Simulation summary

LAK ΔSCF on r2SCAN geometries predicts that an In atom (with a share of the trapped electrons; neighbours O at 2.14 and 2.33 Å; nearest metal Zn at 3.24 Å; 2.86 Å from the defect) at interstitial H (charge -1; as a hydroxyl; nearest metals Ga at 2.3 Å, In at 2.8 Å, In at 2.9 Å, In at 3.2 Å and In at 3.3 Å) in a-InGaZnO<sub>4</sub> (remark: not checked against measurements; a learned potential made the glass; it may ionize in a larger cell; metals trap two of the electrons, and in HSE06 such forms are almost never as stable as charge +1; without the cell's charged background, about 0.2 eV higher per unit of positive charge) has a core-electron binding energy shift ΔCEBE of In 3d from the In mean in the defect-free film of -0.70 eV.